Calculated properties

With DFT-r2SCAN, we obtain for a Ga atom (neighbours O at 1.81, 1.82 and 1.87 Å; nearest metal Ga at 2.80 Å; 1.83 Å from the defect) with the most spin in its sphere at an O vacancy with one H 2.5 Å away (charge 0; as H on metal; the missing O was bonded to 2 Ga and 1 Zn; the metals nearest to the vacant site are Ga at 1.7 Å, Ga at 1.8 Å, Zn at 2.4 Å, Ga at 2.9 Å and Ga at 3.1 Å) in amorphous GaZnO_x (Ga/Zn = 5/1) (remark: not checked against measurements; a learned potential made the glass; this method's Ga and In couplings were 30 to 70% too small in two measured radicals; the isotropic part lacks core polarization; this form is never the stable one in HSE06) a ⁶⁹Ga isotropic hyperfine coupling constant of 1127 MHz, a ⁶⁹Ga hyperfine tensor principal component with the smallest absolute value of 1056 MHz, a ⁶⁹Ga hyperfine coupling Ayy (intermediate-magnitude principal value) of 1057 MHz and a largest-magnitude ⁶⁹Ga A-tensor principal component of 1267 MHz. Calculations on a Ga atom (neighbours O at 1.86, 1.89 and 1.92 Å; nearest metal Ga at 2.82 Å; 3.09 Å from the defect) with the most spin in its sphere at an O vacancy holding one H (charge 0; as H on metal; the missing O was bonded to 3 Ga; nearest metals Ga at 1.8 Å, Ga at 2.3 Å, Ga at 2.8 Å, Ga at 3.1 Å and Ga at 3.6 Å) in non-crystalline Ga2O3 with DFT-r2SCAN (remark: not checked against measurements; a learned potential made the glass; this method's Ga and In couplings were 30 to 70% too small in two measured radicals; the isotropic part lacks core polarization; this form is never the stable one in HSE06) yield a ⁶⁹Ga isotropic hyperfine coupling constant of 3753 MHz, a ⁶⁹Ga hyperfine tensor principal component with the smallest absolute value of 3680 MHz, a ⁶⁹Ga hyperfine coupling Ayy (intermediate-magnitude principal value) of 3683 MHz and a largest-magnitude ⁶⁹Ga A-tensor principal component of 3897 MHz. With HSE06 on r²SCAN geometries, we obtain for a Ga atom (neighbours O at 1.88, 1.90 and 1.92 Å; nearest metal Ga at 2.81 Å; 1.78 Å from the defect) with the most spin in its sphere at an O vacancy with two H 3.0 Å away (charge +1; as H2; the missing O was bonded to 1 Ga and 2 Zn; the metals nearest to the vacant site are Ga at 1.8 Å, Zn at 2.6 Å, Zn at 2.8 Å, In at 3.1 Å and Ga at 3.7 Å) in InGaZnO4 (amorphous, low density, 4.75 g/cm³) (remark: not checked against measurements; a learned potential made the glass; the structure isn't a minimum in HSE06; this method's Ga and In couplings were 30 to 70% too small in two measured radicals; the isotropic part lacks core polarization; this form is never the stable one in HSE06) a ⁶⁹Ga isotropic hyperfine coupling constant of 3034 MHz, a ⁶⁹Ga hyperfine tensor principal component with the smallest absolute value of 2958 MHz, a ⁶⁹Ga hyperfine coupling Ayy (intermediate-magnitude principal value) of 2960 MHz and a largest-magnitude ⁶⁹Ga A-tensor principal component of 3185 MHz. Calculations on a Ga atom (neighbours O at 1.85, 1.89 and 1.93 Å; H at 2.03 Å; nearest metal Zn at 2.95 Å; 1.92 Å from the defect) with the most spin in its sphere at an O vacancy holding one H (charge 0; as H on metal; the missing O was bonded to 3 Ga; nearest metals Ga at 1.9 Å, Ga at 2.0 Å, Ga at 2.4 Å, Zn at 2.9 Å and Zn at 3.4 Å) in amorphous GaZnO_x (Ga/Zn = 1/1) with LAK on r²SCAN geometries (remark: not checked against measurements; a learned potential made the glass; it may ionize in a larger cell; the isotropic part lacks core polarization; this form is never the stable one in HSE06) yield a ⁶⁹Ga isotropic hyperfine coupling constant of 3512 MHz, a ⁶⁹Ga hyperfine tensor principal component with the smallest absolute value of 3451 MHz, a ⁶⁹Ga hyperfine coupling Ayy (intermediate-magnitude principal value) of 3453 MHz and a largest-magnitude ⁶⁹Ga A-tensor principal component of 3632 MHz. With DFT-r2SCAN, we obtain for a Ga atom (neighbours O at 1.86, 1.87, 1.93, 1.95 and 2.17 Å; nearest metal Ga at 2.86 Å; 4.17 Å from the defect) at an O vacancy with one H 2.1 Å away (charge 0; as H on metal; the missing O was bonded to 3 Ga; the metals nearest to the vacant site are Ga at 1.7 Å, Ga at 2.2 Å, Ga at 2.4 Å, Ga at 3.2 Å and Ga at 3.4 Å) in amorphous InGaO_x (In/Ga = 1/5) (remark: not checked against measurements; a learned potential made the glass; this method's Ga and In couplings were 30 to 70% too small in two measured radicals; the isotropic part lacks core polarization; this form is never the stable one in HSE06) a ⁶⁹Ga isotropic hyperfine coupling constant of 45.4 MHz, a ⁶⁹Ga hyperfine tensor principal component with the smallest absolute value of 43.7 MHz, a ⁶⁹Ga hyperfine coupling Ayy (intermediate-magnitude principal value) of 44.4 MHz and a largest-magnitude ⁶⁹Ga A-tensor principal component of 48.1 MHz. With DFT-r2SCAN, we obtain for a Ga atom (neighbours O at 1.82, 1.83, 1.85 and 1.85 Å; nearest metal Zn at 2.74 Å; 4.88 Å from the defect) at an O vacancy holding one H (charge 0; as H on metal; the missing O was bonded to 2 Ga and 1 Zn; nearest metals Zn at 1.6 Å, Ga at 1.9 Å, Ga at 2.1 Å, Zn at 3.1 Å and Zn at 3.5 Å) in amorphous GaZnO_x (Ga/Zn = 1/2) (remark: not checked against measurements; a learned potential made the glass; this method's Ga and In couplings were 30 to 70% too small in two measured radicals; the isotropic part lacks core polarization; this form is never the stable one in HSE06) a ⁶⁹Ga isotropic hyperfine coupling constant of 52.5 MHz, a ⁶⁹Ga hyperfine tensor principal component with the smallest absolute value of 48.4 MHz, a ⁶⁹Ga hyperfine coupling Ayy (intermediate-magnitude principal value) of 48.8 MHz and a largest-magnitude ⁶⁹Ga A-tensor principal component of 60.4 MHz.